{"compound": "copper (Cu)", "space_group": "Fm-3m", "system": "adsorbed Br* on the (111) facet, unreconstructed, with the A step (close-packed, with a square microfacet), on the vicinal (557) surface with terraces 12.4 Å wide, one Br per 7.6 Å of step, with Br in the terrace's middle, in an hcp hollow, bonded to 3 Cu of the terrace", "method": "r²SCAN+rVV10 on rescaled PBEsol geometries", "remark": "not checked against measurements", "ΔE vs. lowest-energy terrace site [eV]": 0.03}
{"compound": "titanium nitride (TiN)", "space_group": "Fm-3m", "system": "adsorbed N* on the (100) facet, unreconstructed, with the step along [010], on the vicinal (501) surface with terraces 10.5 Å wide, one N per 8.4 Å of step, with N at the step, bonded to 1 Ti of the step's foot and 1 Ti of the step's edge", "method": "r²SCAN+rVV10 on rescaled PBEsol geometries", "remark": "not checked against measurements", "ΔE vs. lowest-energy terrace site [eV]": -2.20}